Computed values

crystal & space group & system & functional & remark & result \\
\hline
rutile SnO$_2$ & No. 136 & aluminum–tantalum complex (AlSn–TaSn), charge +1, spin 1/2, about Cs symmetry, nucleus: Sn with 6 O at 2.05 to 2.10 Å, 4.64 Å from the atom with the most spin, mean of 2 alike & r2SCAN on HSE06 geometries & - & Voronoi spin population of the atom -0.001 electrons \\
Si & - & zinc–chromium complex (Zn$_{\mathrm{Si}}$–Cr$_{\mathrm{i}}$), charge 0, spin 2, about Cs symmetry, nucleus: Si with 3 Si at 2.34 to 2.36 Å, 1 Zn at 2.53 Å and 1 Cr at 2.61 Å, 2.61 Å from the atom with the most spin, mean of 2 alike & r2SCAN on HSE06 geometries & - & Voronoi spin population of the atom -0.027 electrons \\
4H-SiC & - & magnesium–magnesium complex (MgSi–MgSi), 4H polytype, charge -1, spin 3/2, on the hexagonal site of Si and the quasi-cubic site of Si, about C1 symmetry, nucleus: Si with 4 C at 1.81 to 1.89 Å, 3.89 Å from the atom with the most spin & DD-PBE0 on HSE06 geometries & - & Voronoi spin population of the atom 0.006 electrons \\
diamond (C) & - & substitutional titanium (TiC), charge +1, spin 1/2, about C1 symmetry, nucleus: Ti with 12 C at 1.81 to 2.61 Å, part of the defect and with the most spin & DD-PBE0 on HSE06 geometries & - & Voronoi spin population of the atom 0.192 electrons \\
corundum (Al$_2$O$_3$) & - & chromium incorporated on the aluminum sublattice (CrAl), charge +1, spin 1, about C1 symmetry, nucleus: Al with 6 O at 1.83 to 2.01 Å, 2.83 Å from the atom with the most spin, mean of 2 alike & hybrid DFT (HSE06) & - & Voronoi spin population of the atom 0.002 electrons; PAW-sphere s spin population of the atom 0.001 electrons \\
rutile TiO$_2$ & - & rhodium incorporated on the titanium sublattice (RhTi), charge +2, spin 3/2, about C2 symmetry, nucleus: Rh with 6 O at 1.82 to 1.97 Å, part of the defect and with the most spin & r2SCAN on HSE06 geometries & the ground state is unsure & Voronoi spin population of the atom 1.281 electrons \\
ZrHfO$_4$ & No. 7 & aluminum–carbon complex (AlZr–CO), polar orthorhombic phase, Hf and Zr in alternate (001) planes, charge 0, spin 1/2, on the O site with 1 Hf and 2 Zr at a mean 2.11 Å, about C1 symmetry, nucleus: Hf with 7 O at 2.09 to 2.24 Å, 3.11 Å from the atom with the most spin & DD-PBE0 on HSE06 geometries & - & Voronoi spin population of the atom 0.008 electrons \\
HfO2 & Pca21 & Ti on Hf's site next to a vacancy of O, charge -1, spin 1/2, on the O site with 4 Hf at a mean 2.18 Å, about C1 symmetry, nucleus: Hf with 6 O at 2.04 to 2.21 Å, 3.35 Å from the atom with the most spin & PBEsol on HSE06 geometries & the electron may be partly the host's own & Voronoi spin population of the atom 0.035 electrons \\